DFT results

Compound	Symmetry	Case	Method	Remark	Result	measured
Sn2PbBaO6	Cm, No. 8	-	r2SCAN	-	volume 13.9 Å³ per atom	-
BaSb2	P21/m, No. 11	-	PBE	-	volume 36.1 Å³ per atom	-
WO3	Pm-3m, No. 221	[001] axis strained uniaxially by +2%	PBE	-	energy relative to the unstrained cell 9.645 meV/atom; uniaxial stress, positive in tension 10.90 GPa	-
tetragonal LiH2N	-	shear strain of +2.25% between the [001] and [110] directions	LDA	-	calculated band gap 3.13 eV	-
WMoS2Se2	P-6m2, No. 187	-	LDA	-	mean electron mass 0.48 electron masses	-
SnGeO4	Pmn21, No. 31	[100] axis strained uniaxially by +0.5%	LDA	-	mean electron mass 0.20 electron masses	-
antiferrodistortive TiSrO3	-	biaxially strained by -1% in the (001) plane	MACE-MPA-0+D3(BJ) (machine-learned potential)	-	energy relative to the unstrained cell 2.376 meV/atom; mean in-plane stress, positive in tension -3.200 GPa	-
Cu5Li3O4	C2, No. 5	-	PBEsol+D3(BJ)	doubtful: it includes the strain energy of another functional's geometry	energy of formation -0.81 eV per atom	-
InLiOTe	Pmm2, No. 25	-	LDA	-	bulk modulus 40 GPa	-
AlScYN3	Imm2, No. 44	[001] axis strained uniaxially by -1.2%	PET-OMAD-S (machine-learned potential)	-	volume 11.3 Å³ per atom	-
SnZn2SiO6	R3, No. 146	biaxially strained by +2.4% in the (0001) plane	rigid-ion Morse (force field)	-	energy relative to the unstrained cell 14.79 meV/atom; mean in-plane stress, positive in tension 9.323 GPa	-
high-temperature hexagonal CuCsCl3	-	2 GPa	PBE	-	density of states within about 0.2 eV of the Fermi level 0.725 states/eV per atom; spin polarisation near the Fermi level -94.89 %; largest spin moment on one atom 0.525 μB	CuCsCl3 (hexagonal, P6122) at ambient pressure: ordered moment = 0.58 μB (for Cu, 4.2 K)